1. HfZrO4 [Pc], interstitial Pt, an ordered alloy, in the lowest form on its migration path: r2SCAN meta-GGA (remark: a rival form or path lies close; not checked against measurements) P_min (q = +2, E_F at VBM), lowest principal value of the elastic dipole tensor P_ij (P > 0 for expansion) 19.9 eV, intermediate principal value of the force dipole tensor (elastic dipole, positive for dilation of the crystal) in the +2 charge state, E_F at the valence band top 23.6 eV, largest eigenvalue of the defect force-dipole tensor at charge +2, with the Fermi level at the valence band edge (positive when the defect expands the lattice) 42.9 eV
2. beta-Ga2O3 [C2/m], interstitial H, in its lowest form at each charge: r2SCAN meta-GGA (remark: not checked against measurements) P_min (q = +1, E_F at VBM), lowest principal value of the elastic dipole tensor P_ij (P > 0 for expansion) 2.4 eV, intermediate principal value of the force dipole tensor (elastic dipole, positive for dilation of the crystal) in the +1 charge state, E_F at the valence band top 2.5 eV, largest eigenvalue of the defect force-dipole tensor at charge +1, with the Fermi level at the valence band edge (positive when the defect expands the lattice) 4.2 eV
3. 4H-SiC [P63mc], Co on Si's site, in its lowest form at each charge: HSE06 hybrid DFT (remark: the spin is unsure; not checked against measurements) P_min (q = -1, E_F at VBM), lowest principal value of the elastic dipole tensor P_ij (P > 0 for expansion) 3.1 eV, intermediate principal value of the force dipole tensor (elastic dipole, positive for dilation of the crystal) in the -1 charge state, E_F at the valence band top 4.9 eV, largest eigenvalue of the defect force-dipole tensor at charge -1, with the Fermi level at the valence band edge (positive when the defect expands the lattice) 8.5 eV
4. GaInO4Zn [P2/m, #10], manganese replacing gallium (MnGa), ordered cation arrangement, most stable geometry at each charge q: HSE06 hybrid DFT (remark: the supercell may bias an open shell's anisotropy; not checked against measurements) P_min (q = +1, E_F at VBM), lowest principal value of the elastic dipole tensor P_ij (P > 0 for expansion) -2.0 eV, intermediate principal value of the force dipole tensor (elastic dipole, positive for dilation of the crystal) in the +1 charge state, E_F at the valence band top 0.7 eV, largest eigenvalue of the defect force-dipole tensor at charge +1, with the Fermi level at the valence band edge (positive when the defect expands the lattice) 1.5 eV
5. Si, hydrogen-hydrogen pair (H_i–H_i), lowest-energy configuration for each charge state: r2SCAN meta-GGA lowest principal value of the force dipole tensor at defect charge q = 0 (positive when it dilates the crystal) 2.7 eV, middle principal value of the elastic dipole tensor P_ij at q = 0 (positive = expands the crystal) 3.2 eV, highest principal component of the elastic dipole tensor, P_max (charge state 0, positive for expansion of the host) 3.2 eV
6. sapphire (Al2O3), nitrogen-vacancy pair (NO–VAl), lowest-energy configuration for each charge state: r2SCAN meta-GGA (remark: the supercell may bias an open shell's anisotropy; not checked against measurements) P_min (q = -3, E_F at VBM), lowest principal value of the elastic dipole tensor P_ij (P > 0 for expansion) 0.7 eV, intermediate principal value of the force dipole tensor (elastic dipole, positive for dilation of the crystal) in the -3 charge state, E_F at the valence band top 19.8 eV, largest eigenvalue of the defect force-dipole tensor at charge -3, with the Fermi level at the valence band edge (positive when the defect expands the lattice) 21.8 eV
7. α-Co, copper-vacancy pair (CuCo–VCo), in the lowest-lying minimum on its diffusion path: RPBE (remark: a rival form or path lies close; this method missed its lab check) P_min, lowest principal value of the elastic dipole tensor P_ij (P > 0 for expansion) -2.9 eV, P_2, elastic dipole tensor eigenvalue with P_1 ≤ P_2 ≤ P_3 (positive for expansion) -2.2 eV, highest principal component of the elastic dipole tensor, P_max (positive for expansion of the host) -1.9 eV
8. baddeleyite (O2Zr), titanium-vacancy pair (TiZr–VZr), in the lowest-lying minimum on its diffusion path: r2SCAN meta-GGA (remark: a rival form or path lies close; not checked against measurements) P_min (q = -4, E_F at VBM), lowest principal value of the elastic dipole tensor P_ij (P > 0 for expansion) -1.6 eV, intermediate principal value of the force dipole tensor (elastic dipole, positive for dilation of the crystal) in the -4 charge state, E_F at the valence band top 3.4 eV, largest eigenvalue of the defect force-dipole tensor at charge -4, with the Fermi level at the valence band edge (positive when the defect expands the lattice) 18.7 eV